Computed values

At the r2SCAN with HSE06 band edges level, the point defect Li_Zn in rhombohedral Zn3InGaO6 [R3m] (Wyckoff 3a (0, 0, 0.12), at the chemical potential limit that most favors the defect) shows an E_form (EF at midgap) of 1.22 eV.
At the r2SCAN+rVV10 with HSE06 band edges level, the point defect Li_i in hexagonal ZrS2 [P63mc] (in the growth regime where the defect forms most readily) shows an E_form (EF at midgap) of -0.67 eV.
According to r2SCAN with HSE06 band edges, the point defect Sr_Ag in cubic AgSbF6 [Ia-3] (in the growth regime where the defect forms most readily) has an E_form (EF at midgap) of -0.54 eV.
According to r2SCAN+rVV10 with HSE06 band edges, the point defect Te_i in 2H-MoTe2 (in the growth regime where the defect forms most readily) (remark: further charges may be stable) has an E_form (EF at midgap) of 4.03 eV.
According to r2SCAN+rVV10 with HSE06 band edges, interstitial H in MgBe2Te3 [Cc] (in the growth that favours it most) has an E_form (EF at midgap) of 1.47 eV.
According to r2SCAN with HSE06 band edges, the point defect S_N in monoclinic Sr5Ge2N6 [C2/c] (at (0.22, 0.07, 0.44), Wyckoff 8f, μi from equilibrium with the crystal's decomposition phases) has an E_form (EF at midgap) of 1.81 eV.
According to r2SCAN+rVV10 with HSE06 band edges, the point defect F_O in triclinic C9H8O4S [P-1] (2i site at (0.24, 0.61, 0.89), in equilibrium with the host's decomposition products) has an E_form (EF at midgap) of 2.18 eV.
According to r2SCAN with HSE06 band edges, the point defect H_i in triclinic NaPr(SeO4)2 [P-1] (host decomposition products as atomic reservoirs) has an E_form (EF at midgap) of 0.82 eV.
At the r2SCAN+rVV10 with HSE06 band edges level, the point defect Al_Ge in monoclinic Cu2ZnGeTe3S [Cm] (in the growth regime where the defect forms most readily) shows an E_form (EF at midgap) of 0.46 eV.
According to r2SCAN with HSE06 band edges, interstitial H in wolframite InTaO4 [P2/c] (in the growth that favours it most) has an E_form (EF at midgap) of 0.31 eV.
According to r2SCAN+rVV10 with HSE06 band edges, the point defect S_Cl in cubic Cs2GeCl6 [Fm-3m] (in the growth regime where the defect forms most readily) has an E_form (EF at midgap) of 1.41 eV.
According to r2SCAN with HSE06 band edges, the point defect As_Al in tetragonal Al2AsP [P-4m2] (in the growth regime where the defect forms most readily) has an E_form (EF at midgap) of 1.40 eV.
According to r2SCAN+rVV10 with HSE06 band edges, the point defect O_S in monoclinic MgPSeS2 [C2/m] (in the growth regime where the defect forms most readily) (remark: further charges may be stable) has an E_form (EF at midgap) of 0.78 eV.
At the r2SCAN with HSE06 band edges level, the point defect Cl_O in alpha-NdB3O6 (8f site at (0.2, 0.41, 0.5), most favorable growth conditions for the defect) shows an E_form (EF at midgap) of 1.93 eV.
According to r2SCAN+rVV10 with HSE06 band edges, the point defect V_Se in tetragonal Sr4Se3S [P4/mmm] (Wyckoff 1c, x = 0.5, y = 0.5, z = 0, in the chemical potential limit that most favors the defect) (remark: further charges may be stable) has an E_form (EF at midgap) of -0.59 eV.
At the r2SCAN with HSE06 band edges level, the point defect Dy_Mg in triclinic MgGe2O5 [P-1] (in the growth regime where the defect forms most readily) (remark: further charges may be stable) shows an E_form (EF at midgap) of -0.16 eV.